Computed values

HLE17 run on As2BIn3P2 (space group Cmm2, orthorhombic) (remark: doubtful) finished: hole effective mass (harmonic mean over directions) = 0.153 mₑ
DFT-PBEsol run on PbCdSTe (space group R3m) finished: hole effective mass (harmonic mean over directions) = 0.322 mₑ
DFT-r2SCAN run on AlIn2Sb3 (space group Cmcm, orthorhombic) (remark: doubtful: it relaxed to a cell whose proportions differ from the given one's by over 8%) finished: mean atomic volume = 26.7 Å³ per atom
DFT-HSE06 run on LaZrPd6 (space group P4/mmm), +0.75% uniaxial strain along [100] finished: DOS within ~0.2 eV of E_F = 0.160 states/eV per atom
DFT-HSE06 run on NiSc3Zn2 (space group P-3m1, trigonal), at 6 GPa finished: DOS within ~0.2 eV of E_F = 0.451 states/eV per atom
r2SCAN+D3(BJ) run on ordered WS1.5Se0.5 (space group Cm, monoclinic), +2.4% biaxial strain in the (100) plane, other dimensions held finished: theoretical energy gap = 0.77 eV
rev-vdW-DF2 run on wurtzite CdSe (space group P63mc), +6.75% shear strain between [0001] and [11-20] finished: theoretical energy gap = 0.35 eV [experiment: unstrained CdSe (hexagonal, P63mc): band gap 1.7 eV]
DFT-r2SCAN run on AgAuGa2Se4 (space group Ama2, orthorhombic) finished: DOS within ~0.4 eV of E_F = 0.168 states/eV per atom, ΔE relative to the I-4 configuration = 66.12 meV atom⁻¹
DFT-PBEsol run on CaIn2Te4 (space group I422) finished: theoretical energy gap = 0.55 eV
BEEF-vdW run on Co3Fe3Ga3HfTi2 (space group Imm2, orthorhombic) (remark: doubtful: it includes the strain energy of another functional's geometry) finished: formation energy per atom = -0.42 eV/atom
rVV10 run on ordered BiYTe1.5S1.5 (space group Pm, monoclinic) finished: formation energy per atom = -1.02 eV/atom
DFT-PBEsol run on Al3As2Sb (space group P-3m1, trigonal) finished: bulk elastic modulus = 79 GPa